First-principles data

With vdW-DF-cx, we obtain for Al2 K1 Na1 Te4 [I422] a single-crystal elastic constant C33 of 72.50 GPa, a single-crystal elastic constant C44 of 15.51 GPa, a ν (Hill average) of 0.248, a polycrystalline P-wave velocity of 3.224 km s⁻¹, a speed of sound (shear waves, polycrystal) of 1.866 km s⁻¹ and a θD from elastic constants of 197.6 K.
Calculations on BiSbS3 [R3m] with PBE+D3(BJ) yield a single-crystal elastic constant C33 of 40.70 GPa and a single-crystal elastic constant C44 of 24.06 GPa.
With GGA-PBE, we obtain for Cd1 Hg1 S2 [P3m1] a single-crystal elastic constant C33 of 84.52 GPa, a single-crystal elastic constant C44 of 13.96 GPa, a ν (Hill average) of 0.358, a polycrystalline P-wave velocity of 3.539 km s⁻¹, a speed of sound (shear waves, polycrystal) of 1.663 km s⁻¹ and a θD from elastic constants of 187.0 K.
Calculations on Ti2S3Se [P3m1] with LDA yield a single-crystal elastic constant C33 of 61.65 GPa and a single-crystal elastic constant C44 of 21.49 GPa.
With GGA-PBEsol, we obtain for Al2 Ga1 In3 Sb6 [P-4m2] a single-crystal elastic constant C33 of 68.72 GPa, a single-crystal elastic constant C44 of 31.09 GPa, a ν (Hill average) of 0.282, a HV (empirical estimate) of 3.696 GPa, a polycrystalline P-wave velocity of 3.927 km s⁻¹ and a speed of sound (shear waves, polycrystal) of 2.163 km s⁻¹.
With PBE+D3(BJ), we obtain for Hf1 S2 [P-3m1] (keeping the HfSe2 lattice) a single-crystal elastic constant C33 of 9.14 GPa and a single-crystal elastic constant C44 of 5.22 GPa.
With GGA-PBE, we obtain for Ga1 N3 Sc2 [I4/mmm] a single-crystal elastic constant C33 of 328.2 GPa and a single-crystal elastic constant C44 of 151.1 GPa.
Calculations on Cu2 Ga1 O4 Sc1 [P-3m1] with LDA yield a single-crystal elastic constant C33 of 478.8 GPa and a single-crystal elastic constant C44 of 24.40 GPa.